Calculated properties

[LDA + Kubo-Greenwood on PBEsol geometries] titanium monosilicide (space group Pnma), antisite mixing between the sublattices, long-range order parameter 0.50, where 1 is ordered and 0 random, atoms at rest, averaged over directions (remark: not checked against measurements; run without spin, though such a defect may be magnetic; the lattice partly rebuilt itself on relaxing; a cell changed shape, which a film might not allow): residual (zero-temperature) resistivity = 186 μΩ-cm
[HISS + transition-state theory with r²SCAN prefactors] interstitial H in amorphous In-Ga oxide (In:Ga = 2:1), 180-atom sample no. 7 (remark: a learned potential made the glass; the activation energy is too high, to judge by measurements): base-10 logarithm of the defect diffusivity in cm²/s at 100 °C in the +1 charge state = -22.9, base-10 logarithm of the defect diffusivity in cm²/s at 200 °C in the +1 charge state = -18.1, base-10 logarithm of the defect diffusivity in cm²/s at 300 °C in the +1 charge state = -15.0, base-10 logarithm of the defect diffusivity in cm²/s at 400 °C in the +1 charge state = -12.8
[r2SCAN meta-GGA] a-In–Ga–Zn–O with cation ratio In:Ga:Zn = 1:1:2, O atom (bonded to 2 In and 2 Zn; 2.81 Å from the defect) at interstitial H (charge +1; as a hydroxyl; nearest metals In at 2.5 Å, In at 2.6 Å, Zn at 2.7 Å, In at 2.8 Å and Zn at 2.8 Å) (remark: not checked against measurements; a learned potential made the glass; without the cell's charged background, about 0.2 eV higher per unit of positive charge; with the core hole its sign may differ): initial-state O 1s core-level shift (CLS) from the mean O binding energy in the defect-free film = -0.25 eV, initial-state oxygen 1s core-electron binding energy minus that of the same atom without the defect = 0.06 eV
[r²SCAN+rVV10] gaseous bis(ethylcyclopentadienyl)magnesium (Mg(EtCp)2), C atom (bonded to H, 2 C and Mg; C-C 1.42 Å, C-Mg 2.31 Å; one of 4 alike), isolated molecule: C–H bond length = 1.08 Å
[HSE06 ΔSCF on r²SCAN geometries] amorphous In-Zn oxide (In:Zn = 1:5), O atom (of a hydroxyl; neighbours Zn at 1.96 Å (which has 4 O), Zn at 2.03 Å (4 O), In at 2.46 Å (4 O); H at 0.976 Å; 0.98 Å from the defect) at interstitial H (charge -1; as a hydroxyl; nearest metals Zn at 2.3 Å, Zn at 2.4 Å, Zn at 2.4 Å, Zn at 2.5 Å and In at 2.8 Å) (remark: a learned potential made the glass; it may ionize in a larger cell; metals trap two of the electrons, and in HSE06 such forms are almost never as stable as charge +1; without the cell's charged background, about 0.2 eV higher per unit of positive charge): core-electron binding energy shift ΔCEBE of O 1s from the O mean in the defect-free film = 1.05 eV
[DFT-LDA] wurtzite GaN with Mg on 12.5% of the cation sites and Mo on 4.17% of the cation sites, stress-free, one quasi-random Ga40Mg6Mo2N48 cell (remark: not checked against measurements): a = 3.189 Å, c = 5.153 Å
[PBEsol on r²SCAN geometries] W on Ta's site in amorphous Ru50Ta50, mean over sites (remark: not checked against measurements; a learned potential made the glass; only 2 sites gave a value; sites were chosen for an easy hop of the host's atom): barrier to jump into a neighbouring Ta vacancy = 1.34 eV
[ωB97M-V//ωB97X-D3(BJ)] gas-phase dissociation InMe2(AsH3)⁺ → InMe2 + AsH3⁺ (remark: not checked against measurements): D(0 K) = 4.58 eV
[r²SCAN on rescaled PBEsol geometries] Pt (space group Fm-3m), free-standing 1.13 nm thick (111) film, 5 atomic layers (remark: not checked against measurements): energy per atom relative to the bulk crystal at 0 K = 0.286 eV atom⁻¹, excess energy per unit nominal surface area at 0 K = 1.70 J m-2
[r²SCAN+rVV10] Ru (0001), bare, (1-ethyl-1,4-cyclohexadiene)(ethylbenzene)ruthenium adsorbed on a full inhibitor layer of bis(dimethylamino)dimethylsilane (bound by SiMe2(NMe2)2 → SiC6H17N2* + ½ H2; 1.9 per nm²), 1.57 nm² cell (remark: not checked against measurements): adsorption energy for molecular (undissociated) adsorption, negative if favorable = -0.77 eV
[r2SCAN meta-GGA] In (space group I4/mmm) (remark: not checked against measurements): dimensionless electron–phonon coupling λ_el-ph = 1.16, transport electron-phonon coupling constant λ_tr along a = 0.950, λ_tr,c = 1.09, logarithmic mean phonon energy, ω_log = 4.92 meV [experiment: electron–phonon coupling constant 0.834 (fct, tunnelling spectroscopy)]
[ωB97M-V//r²SCAN+rVV10] CO on an a-SiO₂ slab with surface densities of 2.1 trimethylsiloxy and 2.1 OH per nm², coverage 0.69 per nm², reacted: C2H3O (with CH3 from the surface, on Si) (remark: not checked against measurements; one small patch, and a learned potential made the glass; the surface is metastable, as it has a lower form; other products may be lower): E_ads for reactive adsorption from the gas phase (negative if exothermic) = 0.05 eV
[harmonic transition-state theory on RPBE//rev-vdW-DF2] reaction CuCl* → Cu* + Cl* on Al-terminated θ-CuAl2(001) precovered with 15.7 Al per nm², 1.46 nm² cell (remark: the surface itself rearranges; an adsorbed state may be short-lived): common logarithm of the rate constant of the back reaction in s⁻¹ per site, at 300 °C and unit coverages = 6.8
[ωB97M-V/SMD//B3LYP-D4 with no outer waters] conversion of singlet octahedral [GaF(OH)(H₂O)₄]⁺ to singlet trigonal bipyramidal [GaF(OH)(H₂O)₃]⁺ in aqueous solution, balanced by liquid water (remark: not checked against measurements): standard ΔG at 25 °C = 12.0 kJ mol⁻¹
[r2SCAN meta-GGA] hafnia (space group Pca2₁), substitutional Ta impurity at the Hf site (TaHf), net spin 1 μB at charge -2 and 0 μB at charge -3, in a metastable form at charge -3 (remark: one charge is never the lowest (negative U); such barriers missed their lab check, and real ones can be far lower): classical electron trapping barrier from configuration-coordinate potential energy curves, defect charge -2 before capture = 0.16 eV, E_b (Marcus), electron capture, q = -2 = 0.09 eV
[RPBE//r²SCAN+rVV10] Co (0001), bare, (cyclopentadienyl)trimethoxohafnium adsorbed, 0.84 nm² cell (remark: not checked against measurements; crowded by its periodic images): adsorption energy for molecular (undissociated) adsorption, negative if favorable = 0.82 eV
[LAK on r²SCAN geometries] a-In–Ga–Zn–O with cation ratio In:Ga:Zn = 1:3:6, Ga atom (bonded to 4 O; 3.65 Å from the defect) at an O vacancy (charge +2; the missing O was bonded to 1 Ga and 3 Zn; nearest metals Zn at 2.2 Å, Ga at 2.5 Å, Zn at 2.6 Å, Zn at 2.7 Å and Zn at 3.4 Å) (remark: such values missed their lab check; a learned potential made the glass): ⁷¹Ga NMR quadrupolar coupling parameter C_Q = -17.7 MHz
[DFT (PBEsol)] zinc blende ZnS (space group F4̄3m), interstitial O atom (Oᵢ), in the lowest form on its migration path (remark: not checked against measurements): minimum principal component of the elastic dipole tensor for q = 0 (positive = expansive) = 2.8 eV, intermediate principal elastic dipole component, charge 0 (sign convention: positive = expansive) = 3.2 eV, P_1 in the 0 charge state (elastic dipole principal values ordered P_1 ≥ P_2 ≥ P_3, positive for dilatation of the crystal) = 10.8 eV
[r²SCAN-D4//PBE0-D3(BJ)] gas-phase reaction AlH2(nPr) → AlH3 + propene (remark: the same calculation in ωB97M-V missed its lab check; the saddle lies below the separated products): one-step enthalpic barrier at 298 K = 84.4 kJ mol⁻¹
[HSE06 on r²SCAN+rVV10 geometries] Ca:HfO₂ in the antipolar Pbca phase, 3.12 cation% Ca, with compensating V_O on 1.56% of O sites, stress-free, one quasi-random Hf31CaO63 cell (remark: not checked against measurements): energy referenced to the polar Pca21 structure = -12.3 meV per formula unit
[r²SCAN+rVV10] fluorine-passivated Si(100)-2×1 surface with one fluorine atom on each dimer atom, etch step (*Si)2(*SiF)Si• + NF3(g) → (*Si)2(*SiF)SiF + NF2(g) (the dangling bond taking F from NF3), 1.18 nm² cell: zero-point contribution to the activation barrier measured from the adsorbed reactant = -0.04 eV, change in zero-point energy from the separated reactants to the transition state = -0.02 eV, ΔZPE for reactant adsorption = 0.02 eV, ZPE contribution to the overall reaction energy (reactants and products both separated) = -0.03 eV
[HSE06 ΔSCF] HfO₂/SiO₂ on (001) Si₀.₇₅Ge₀.₂₅ coherently strained to silicon, O atom (bonded to 2 Si at 1.61 to 1.64 Å with an angle of 139°; 3.5 Å from the defect's centre; 0.8 Å into the amorphous SiO2 from the Si0.75Ge0.25/SiO2 interface at the channel's lower face) at a Si dangling bond (backed by two Ge and one Si) (charge 0; spin moment 1 μB; 0.6 Å into the Si0.75Ge0.25 from the Si0.75Ge0.25/SiO2 interface at the channel's lower face) in a stack (remark: atoms' shifts narrowly missed their lab check; one small model of the interface; the alloy is an ordered stand-in; the mean of any spin-split line): O 1s core-level shift (CLS) referenced to the mean binding energy within the a-SiO₂ on the channel's upper side in the absence of the defect = -0.78 eV
[BEEF-vdW on rev-vdW-DF2 geometries] β-Si₃N₄(0001) substrate with 6.0 OH sites/nm² and 6.0 NH sites/nm², ordered monolayer of the silanetriol C12H12O3Si (O-H* + R-Si(OH)3 → O-Si(OH)2R* + H2O, R = biphenyl-4-yl), 4 molecules per nm², 2 per cell (remark: not checked against measurements; the silanes aren't cross-linked): monolayer formation energy per molecule from the uncoated substrate and the vapor (negative values favorable) = -0.47 eV
[ωB97M-V/SMD//B3LYP-D4] aqueous Si–Si hydrolysis of the silicon model cluster Si(OH)₂F–SiH₃, 3 further explicit waters, in pure water, associative path (remark: this method missed its lab check; the change with temperature is unreliable): overall free-energy barrier ΔG‡ (80 °C, largest climb from the reactants or any earlier minimum) = 93.3 kJ mol⁻¹, log10 of the reaction rate per bond in 1/s from the Eyring equation for pure water at 80 °C = -0.9, overall free-energy barrier ΔG‡ (160 °C, largest climb from the reactants or any earlier minimum) = 106.8 kJ mol⁻¹, log10 of the reaction rate per bond in 1/s from the Eyring equation for pure water at 160 °C = 0.1
[ωB97M-V//ωB97X-D3(BJ)] the gas-phase dissociation SiMe3(dmae) → SiMe2(dmae) + CH3, dmae: 2-dimethylaminoethoxo (remark: not checked against measurements): bond dissociation energy at 0 K = 4.03 eV
[PBEsol ΔSCF on r²SCAN+rVV10 geometries] bare (111)-oriented iridium surface, N atom (bonded to 2 C and Zr, and to Ir of the surface; one of 3 alike) of intact adsorbed ZrCp(NMe2)3, coverage 0.98 per nm² (remark: its lab check passed, but had no case like this; at best metastable, as a reacted form is lower): N 1s binding energy (referenced to the Fermi level, calibrated to one measured line) = 398.98 eV
[r²SCAN+rVV10] amorphous Al2O3 with 7.2 OH per nm², band of the symmetric Al-O stretch of OH bonded to two Al (mixed with the skeletal bend at Al bonded to five O; one mode per cell), 1.1 nm² cell (remark: such values missed their lab check in r2SCAN+rVV10; one small patch, and a learned potential made the glass; less sure, as it couples to atoms that were held): harmonic vibrational wavenumber ν̃ = 632 cm-1
[r²SCAN+rVV10] wurtzite Al₀.₇₅Sc₀.₂₅N(0001) film sandwiched between two Mo(110) electrodes under short-circuit boundary conditions, 8 cation planes thick, ordered alloy with zigzag chains of the rarer cation, bcc Mo strained to fit the film, abrupt single-domain model, at the interface that the polarization points away from (remark: not checked against measurements; the electrode is strained by up to 6.3%): height of the first electrode layer above the film's outermost cations = 2.62 Å, buckling of the interfacial electrode plane = 0.53 Å, net charge of the nearer electrode half by Bader partitioning, normalised to interface area = 3.67 e/nm², average Bader charge of the film's outermost N atoms = -2.04 e, maximum N–cation rumpling at the film's termination (positive for N outward) = 0.77 Å
[r2SCAN meta-GGA] tantalum disilicide (space group P6₂22), vacancy-assisted Na migration, on Si's site, paired with a vacancy of Si, rich limits set by the pure elements or spontaneous vacancies, ignoring other compounds (remark: this method missed its lab check; diffusion in real samples may be far faster): activation energy for diffusion including vacancy formation in the tantalum-rich limit = 2.26 eV, activation energy for diffusion including vacancy formation in the silicon-rich limit = 2.95 eV
[DD-PBE0] Cl occupying the oxygen site in amorphous 4:1:1 In-Ga-Zn oxide (remark: a learned potential made the glass; not checked against measurements; the sites that gave a value needn't be typical): site-to-site standard deviation of the oxygen vacancy filling energy (from ½Cl₂, charge +2 → +1, E_F at the conduction band minimum) = 0.67 eV
[HSE06 hybrid DFT] zinc blende Si₀.₅Ge₀.₅ (space group F4̄3m), C–vacancy complex (CSi–VSi), an ordered alloy, charge -1, spin 1/2, about Cs symmetry, nucleus: Ge with 3 Si at 2.42 to 2.45 Å, 3.38 Å from the atom with the most spin (remark: the ground state is unsure; may be spin-contaminated; rough, as it's sensitive to the k-mesh; the isotropic part lacks core polarization): isotropic ⁷³Ge hyperfine constant = -144 MHz, b(⁷³Ge) (hyperfine tensor with A∥ = a + 2b) = -4.84 MHz
[transition-state theory on rev-vdW-DF2//r²SCAN+rVV10] W (110), bare, reaction Hf(MeCp)2Me(OMe) → Hf(MeCp)2(OMe)* + Me* (Hf(MeCp)2Me(OMe) = methoxo(methyl)bis(methylcyclopentadienyl)hafnium), 1.13 nm² cell, gas at 10 Pa (remark: this method missed its lab check on sticking probabilities; a lower path may exist; crowded by its periodic images; the adsorbed molecule has a nearly broken bond; the saddle may be that of another motion): log k (base 10, k in s⁻¹) for the surface reaction from the adsorbed state at 250 °C = 12.3